{"compound": "anatase (TiO2)", "system": "Sn-for-Ti substitution (Sn_Ti)", "method": "r²SCAN", "remark": "this charge state isn't settled", "nearest-neighbour Sn–O distance, charge state +2 [Å]": 1.97, "Δr(Sn) from the lattice site, q = +2 [Å]": 0.07}